A surface O atom (bonded to H and Si, and to Hf of the adsorbate; donating an H bond to O; level with the adsorbate-free surface's top heavy atom) beside the adsorbed product of the step Ge-O-H* + HfCl4 → Ge-O-HfCl3* + HCl (earlier: GeCl4 binds at O-H and loses Cl as HCl, then H2O replaces the grafted group's Cl with OH, releasing HCl (three times)) on (101) surface of α-cristobalite SiO2 with a single-silanol density of 4.9 nm⁻² (coverage 0.61 per nm²) was studied in r²SCAN+rVV10 (remark: the product may have lower forms), where its bond distance R(O–H) equals 0.98 Å, its bond distance R(O–Si) equals 1.69 Å, its substrate–adsorbate bond distance d(O–Hf) equals 2.25 Å and its H···A contact length of the donated hydrogen bond (A = O) equals 2.03 Å. Within r²SCAN+rVV10, a surface O atom (bonded to H and Al, and to Si of the adsorbate; donating an H bond to I; 0.3 Å below the adsorbate-free surface's top heavy atom) beside reacted SiI4 (split into I3Si (on O) and I (with no bond to the surface)) on am-Al2O3 with a surface OH concentration of 7.2 per nm² (coverage 0.90 per nm²) (remark: one small patch, and a learned potential made the glass; the surface is metastable, as it has a lower form; other products may be lower) is found to have a bond distance R(O–H) of 1.02 Å, a bond distance R(O–Al) of 2.09 Å, a substrate–adsorbate bond distance d(O–Si) of 1.68 Å and a H···A contact length of the donated hydrogen bond (A = I) of 2.31 Å.